{"compound": "MgHfO3", "space_group": "R-3", "method": "a fit to the RPA's screening (on r²SCAN's bands)", "range-separation parameter [Å⁻¹]": 1.45}
{"compound": "Cu2In2Te3S", "space_group": "C2", "method": "a fit to the RPA's screening (on r²SCAN's bands)", "range-separation parameter [Å⁻¹]": 1.18}
{"compound": "Mg4CdSe5", "space_group": "Cmc21", "method": "a fit to the RPA's screening (on r²SCAN's bands)", "range-separation parameter [Å⁻¹]": 1.14}
{"compound": "Bi4GeTe7", "space_group": "P-3m1", "method": "a fit to the RPA's screening (on r²SCAN's bands)", "range-separation parameter [Å⁻¹]": 1.16}
{"compound": "AlSiSe3", "space_group": "P-31m", "method": "a fit to the RPA's screening (on r²SCAN's bands)", "range-separation parameter [Å⁻¹]": 1.22}
{"compound": "orthorhombic Sr2ScGaO5", "method": "a fit to the RPA's screening (on r²SCAN's bands)", "range-separation parameter [Å⁻¹]": 1.39}
{"compound": "In2TeS2", "space_group": "I41md", "method": "a fit to the RPA's screening (on r²SCAN's bands)", "range-separation parameter [Å⁻¹]": 1.16}
{"compound": "TiV2O7", "space_group": "Pa-3", "method": "a fit to the RPA's screening (on r²SCAN's bands)", "range-separation parameter [Å⁻¹]": 1.18}
{"compound": "ZrOTe", "space_group": "P4/nmm", "method": "a fit to the RPA's screening (on r²SCAN's bands)", "range-separation parameter [Å⁻¹]": 1.31}
{"compound": "BaBiZnF7", "space_group": "P21/c", "method": "a fit to the RPA's screening (on r²SCAN's bands)", "range-separation parameter [Å⁻¹]": 1.38}
{"compound": "InAsF6", "space_group": "R-3", "method": "a fit to the RPA's screening (on r²SCAN's bands)", "range-separation parameter [Å⁻¹]": 1.33}
{"compound": "Cu3TaSe2S2", "space_group": "Cmm2", "method": "a fit to the RPA's screening (on r²SCAN's bands)", "range-separation parameter [Å⁻¹]": 1.26}
{"compound": "rhombohedral aluminium carbide", "method": "a fit to the RPA's screening (on r²SCAN's bands)", "range-separation parameter [Å⁻¹]": 1.33}
{"compound": "YVO4", "space_group": "I41/amd", "method": "a fit to the RPA's screening (on r²SCAN's bands)", "range-separation parameter [Å⁻¹]": 1.39}
{"compound": "SrAg2SnS4", "space_group": "I222", "method": "a fit to the RPA's screening (on r²SCAN's bands)", "range-separation parameter [Å⁻¹]": 1.26}
{"compound": "Y2Hf2O5S2", "space_group": "I4/mmm", "method": "a fit to the RPA's screening (on r²SCAN's bands)", "range-separation parameter [Å⁻¹]": 1.35}
{"compound": "zinc-blende GaAs", "space_group": "F-43m", "method": "a fit to the RPA's screening (on r²SCAN's bands)", "range-separation parameter [Å⁻¹]": 1.20}
{"compound": "LiHfON", "space_group": "I41md", "method": "a fit to the RPA's screening (on r²SCAN's bands)", "range-separation parameter [Å⁻¹]": 1.41}
{"compound": "InSbF6", "space_group": "R-3", "method": "a fit to the RPA's screening (on r²SCAN's bands)", "range-separation parameter [Å⁻¹]": 1.31}
{"compound": "ordered chalcopyrite zinc tin diphosphide", "method": "a fit to the RPA's screening (on r²SCAN's bands)", "range-separation parameter [Å⁻¹]": 1.22}
{"compound": "Pb3TiO5", "space_group": "Pmm2", "method": "a fit to the RPA's screening (on r²SCAN's bands)", "range-separation parameter [Å⁻¹]": 1.31}
{"compound": "SrCa2WN4", "space_group": "Pbca", "method": "a fit to the RPA's screening (on r²SCAN's bands)", "range-separation parameter [Å⁻¹]": 1.32}
{"compound": "CuMg2GaS4", "space_group": "I-42m", "method": "a fit to the RPA's screening (on r²SCAN's bands)", "range-separation parameter [Å⁻¹]": 1.24}
{"compound": "MgSnAsP", "space_group": "I212121", "method": "a fit to the RPA's screening (on r²SCAN's bands)", "range-separation parameter [Å⁻¹]": 1.15}